Simulation summary

## (0 0 1)-oriented monoclinic Pd2Au surface (space group C2/c, #15), 11.6 Å thick film
r2SCAN meta-GGA results
average nearest-neighbor distance: 2.781 angstrom
slab thickness between the outermost nuclei: 9.419 angstrom
minimum atomic pair distance r_min: 2.773 angstrom

## Au3In2Bi2 (space group C2/m), (001) surface, 17.2 Å film
r2SCAN meta-GGA results
average nearest-neighbor distance: 2.826 angstrom
slab thickness between the outermost nuclei: 15.90 angstrom
minimum atomic pair distance r_min: 2.789 angstrom

## Co3Sn4 (space group R-3m), (10-11) surface, 10.3 Å film
r2SCAN meta-GGA results
average nearest-neighbor distance: 2.526 angstrom
slab thickness between the outermost nuclei: 8.719 angstrom
minimum atomic pair distance r_min: 2.397 angstrom

## (11-20)-oriented hexagonal BaPdP surface (space group P6_3/mmc, #194), 4.2 Å thick film
r2SCAN meta-GGA results
average nearest-neighbor distance: 2.593 angstrom
slab thickness between the outermost nuclei: 2.346 angstrom
minimum atomic pair distance r_min: 2.224 angstrom

## (0 0 1)-oriented monoclinic SrScAgTe3 surface (space group P2_1/m, #11), 9.5 Å thick film
HSE06 hybrid DFT results
average nearest-neighbor distance: 2.918 angstrom
slab thickness between the outermost nuclei: 7.278 angstrom
minimum atomic pair distance r_min: 2.786 angstrom

## (1 0 0)-oriented monoclinic Ti6Ni2N surface (space group C2/m, #12), 15.1 Å thick film
r2SCAN meta-GGA results
average nearest-neighbor distance: 2.225 angstrom
slab thickness between the outermost nuclei: 15.35 angstrom
minimum atomic pair distance r_min: 2.041 angstrom

## Ge3Te4, (001) film, about 12 Å thick, with Se for the outermost Te
DFT (PBEsol) results
average nearest-neighbor distance: 2.737 angstrom
separation of the outermost nuclei along the surface normal: 9.524 angstrom
nearest-neighbour distance from a substitution site to the rest of the slab: 2.621 angstrom

## (1 1 0)-oriented tetragonal ScHfAu4 surface (space group P4/mmm, #123), 5.0 Å thick film
r2SCAN meta-GGA results
average nearest-neighbor distance: 2.823 angstrom
slab thickness between the outermost nuclei: 2.681 angstrom
minimum atomic pair distance r_min: 2.778 angstrom

## (1 1 1)-oriented cubic TiRh3 surface (space group Pm-3m, #221), 13.2 Å thick film
r2SCAN meta-GGA results
average nearest-neighbor distance: 2.609 angstrom
slab thickness between the outermost nuclei: 10.95 angstrom
minimum atomic pair distance r_min: 2.552 angstrom

## Re2SSe2Te (space group P-1), sheet, 1 layer
HSE06+D3 results
average nearest-neighbor distance: 2.430 angstrom
separation of the outermost nuclei along the surface normal: 3.408 angstrom
unit-cell edge length a: 6.593 angstrom
unit-cell edge length b: 6.749 angstrom

## (1 0 0)-oriented orthorhombic La2Pd2Cu surface (space group Immm, #71), 6.8 Å thick film
DFT (PBEsol) results
average nearest-neighbor distance: 2.688 angstrom
slab thickness between the outermost nuclei: 4.732 angstrom
minimum atomic pair distance r_min: 2.544 angstrom

## (0 0 1)-oriented cubic TaGe surface (space group P2_13, #198), 5.1 Å thick film
r2SCAN meta-GGA results
average nearest-neighbor distance: 2.633 angstrom
slab thickness between the outermost nuclei: 3.619 angstrom
minimum atomic pair distance r_min: 2.603 angstrom